Task: estimate the HSEsol result for a nanosheet of ordered W0.5Mo0.5S2 (strained +1.5% along both in-plane axes).
Answer: theoretical band gap 2.15 eV

Q: What does LDA give for NbWS2Se2 [P3m1, No. 156] (-2.4% equibiaxial strain in (0001))?
A: The theoretical band gap is 0.00 eV.

Task: estimate the PBE0@PBE result for elpasolite Cs2LiLaI6 (remark: doubtful: the result may have an error that comes from the set-up or the analysis).
Answer: theoretical band gap 7.01 eV

Experimentally, MgSe (F-43m) has a band gap of 4.05 eV (zinc blende, 300 K).
Task: estimate the GW (G0W0 from PBEsol) result for zinc-blende MgSe [F-43m].
Answer: theoretical band gap 4.05 eV

In the lab, Si0.5Ge0.5 (alloy, amorphous) shows an optical gap of 1.43 eV (film, hydrogenated a-Si,Ge:H, about 50 at.% Ge, magnetron sputtered, Tauc plot).
Task: estimate the HSEsol result for ordered Si0.5Ge0.5 [Imm2, No. 44].
Answer: theoretical band gap 1.09 eV

Q: What does GW (G0W0 from PBE) give for ordered SnS1.5Se0.5 [P3m1, No. 156] (pressurized to 0.5 GPa)?
A: The theoretical band gap is 1.18 eV.

Q: What does HSEsol give for TiSn3O8 [Immm, No. 71] (ε_[100] = -3%, uniaxial)?
A: The theoretical band gap is 3.49 eV.

Q: What does HSE06 give for a sheet of SnPtS4 (+3% uniaxial strain along a shortest lattice vector, other dimensions held)?
A: The theoretical band gap is 2.24 eV.

Task: estimate the PBEsol result for LuScSi2O7 [C2, No. 5] (-1.5% equibiaxial strain in (001)).
Answer: theoretical band gap 4.82 eV

Q: What does HSE06@PBE give for In3GaO6 [R3] (+2% biaxial strain in the (0001) plane, other dimensions held)?
A: The theoretical band gap is 2.56 eV.

Q: What does r²SCAN+D3(BJ) give for BiSbSe3 [R3m, No. 160] (pressurized to 8 GPa)?
A: The theoretical band gap is 0.00 eV.

Task: estimate the LDA result for MoVS4 [P-6m2, No. 187] (+3% equibiaxial strain in (0001)).
Answer: theoretical band gap 0.00 eV